DFT results

crystal, symmetry, method, result
La2Pd3Si, Fmmm, r2SCAN, distance between the nearest palladium and silicon atoms 2.38 Å; distance between the nearest lanthanum and palladium atoms 3.18 Å
KTl5Cl6, C2/m, r²SCAN+rVV10, distance between the nearest potassium and chlorine atoms 3.09 Å; distance between the nearest thallium and chlorine atoms 3.16 Å
tetragonal Na2MnSnSe4, I-4, r²SCAN+rVV10, distance between the nearest manganese and selenium atoms 2.51 Å; distance between the nearest tin and selenium atoms 2.54 Å; distance between the nearest sodium and selenium atoms 2.83 Å
K3Pb2CeSe6, C2/m, r²SCAN+rVV10, distance between the nearest cerium and selenium atoms 2.87 Å; distance between the nearest lead and selenium atoms 3.01 Å; distance between the nearest potassium and selenium atoms 3.26 Å
orthorhombic AlGeI, Cmcm, r²SCAN+rVV10, distance between the nearest aluminum and germanium atoms 2.45 Å; distance between the nearest aluminum and iodine atoms 2.71 Å
monoclinic Na3Pu2HfSe6, C2/m, r²SCAN+rVV10, distance between the nearest hafnium and selenium atoms 2.72 Å; distance between the nearest plutonium and selenium atoms 2.92 Å; distance between the nearest sodium and selenium atoms 2.93 Å
orthorhombic Mg2MnNi2, Immm, r2SCAN, nearest-neighbour Ni–Ni distance 2.29 Å; distance between the nearest manganese and nickel atoms 2.41 Å; distance between the nearest magnesium and nickel atoms 2.66 Å
tetragonal Cs4PuO5, I4, r²SCAN+rVV10, distance between the nearest plutonium and oxygen atoms 1.99 Å; distance between the nearest cesium and oxygen atoms 2.88 Å
Sr3Pd2Au2Ge4, Immm, r2SCAN, nearest-neighbour Ge–Ge distance 2.47 Å; distance between the nearest palladium and germanium atoms 2.51 Å; distance between the nearest gold and germanium atoms 2.56 Å; distance between the nearest strontium and gold atoms 3.34 Å; distance between the nearest strontium and germanium atoms 3.34 Å
monoclinic InGaSe3, Cc, r²SCAN+rVV10, distance between the nearest gallium and selenium atoms 2.34 Å; distance between the nearest indium and selenium atoms 2.52 Å
GdRh2, Fd-3m, r2SCAN, nearest-neighbour Rh–Rh distance 2.66 Å; distance between the nearest gadolinium and rhodium atoms 3.12 Å
tetragonal Ca2Cu3ZnSi4, P-4m2, r2SCAN, distance between the nearest copper and silicon atoms 2.37 Å; distance between the nearest zinc and silicon atoms 2.45 Å; distance between the nearest calcium and silicon atoms 3.03 Å
NaAg2Cl4, Imma, r²SCAN+rVV10, distance between the nearest silver and chlorine atoms 2.48 Å; distance between the nearest sodium and chlorine atoms 2.66 Å
orthorhombic Rb2PtSb2, Cmcm, r²SCAN+rVV10, distance between the nearest platinum and antimony atoms 2.66 Å; distance between the nearest rubidium and platinum atoms 3.32 Å; distance between the nearest rubidium and antimony atoms 3.65 Å
Ba5As, C2/m, r2SCAN, distance between the nearest barium and arsenic atoms 3.33 Å; nearest-neighbour Ba–Ba distance 3.73 Å
Si clathrate VIII, -, r2SCAN, nearest-neighbour Si–Si distance 2.34 Å
Pu(HSO4)2(SO4), P-1, r²SCAN+U, distance between the nearest hydrogen and oxygen atoms 0.98 Å; distance between the nearest sulfur and oxygen atoms 1.45 Å; distance between the nearest plutonium and oxygen atoms 2.28 Å
TiMn6Sn6, P6/mmm, r2SCAN, distance between the nearest manganese and tin atoms 2.75 Å; distance between the nearest titanium and tin atoms 2.92 Å
monoclinic ordered TiI1.5Br1.5, Pm, r²SCAN+U+rVV10, distance between the nearest titanium and bromine atoms 2.59 Å; distance between the nearest titanium and iodine atoms 2.80 Å
triclinic K3Pb2Cl8, P-1, r²SCAN+rVV10, distance between the nearest lead and chlorine atoms 2.69 Å; distance between the nearest potassium and chlorine atoms 3.03 Å
Y5Pt2Au, I4/mcm, r2SCAN, distance between the nearest yttrium and platinum atoms 2.90 Å; distance between the nearest yttrium and gold atoms 3.25 Å
cubic TiFeRhGa, F-43m, r2SCAN, distance between the nearest iron and gallium atoms 2.57 Å; distance between the nearest titanium and iron atoms 2.57 Å; distance between the nearest titanium and rhodium atoms 2.57 Å
Li3NpAs2, P-3m1, r2SCAN, distance between the nearest lithium and arsenic atoms 2.56 Å; nearest-neighbour Li–Li distance 2.66 Å; distance between the nearest neptunium and arsenic atoms 3.03 Å
orthorhombic Na2AlF5, Cmcm, r2SCAN, distance between the nearest aluminum and fluorine atoms 1.77 Å; distance between the nearest sodium and fluorine atoms 2.18 Å
tetragonal CaRu4B4, P42/nmc, r2SCAN, nearest-neighbour B–B distance 1.89 Å; distance between the nearest ruthenium and boron atoms 2.15 Å; distance between the nearest calcium and ruthenium atoms 2.91 Å
Tl-2212 (Tl2Ba2CaCu2O8), -, r2SCAN, distance between the nearest copper and oxygen atoms 1.95 Å; distance between the nearest thallium and oxygen atoms 2.09 Å; distance between the nearest calcium and oxygen atoms 2.49 Å; distance between the nearest barium and oxygen atoms 2.74 Å
monoclinic Zr6C2NS3, C2/m, r2SCAN, distance between the nearest zirconium and carbon atoms 2.31 Å; distance between the nearest zirconium and nitrogen atoms 2.32 Å; distance between the nearest zirconium and sulfur atoms 2.69 Å
Zr3FeSi3, C2/m, r2SCAN, distance between the nearest iron and silicon atoms 2.28 Å; nearest-neighbour Si–Si distance 2.42 Å; distance between the nearest zirconium and silicon atoms 2.72 Å
Cu3Mg2SbO6, R-3c, r2SCAN, distance between the nearest copper and oxygen atoms 1.84 Å; distance between the nearest antimony and oxygen atoms 2.00 Å; distance between the nearest magnesium and oxygen atoms 2.09 Å
triclinic Sr2Zn7F18, P-1, r2SCAN, distance between the nearest zinc and fluorine atoms 1.94 Å; distance between the nearest strontium and fluorine atoms 2.56 Å
rhombohedral YMg3Ni8, R3m, r2SCAN, nearest-neighbour Ni–Ni distance 2.39 Å; distance between the nearest magnesium and nickel atoms 2.73 Å; distance between the nearest yttrium and nickel atoms 2.84 Å
KPm2AgS4, Cmcm, r²SCAN+rVV10, distance between the nearest silver and sulfur atoms 2.51 Å; distance between the nearest promethium and sulfur atoms 2.81 Å; distance between the nearest potassium and sulfur atoms 3.09 Å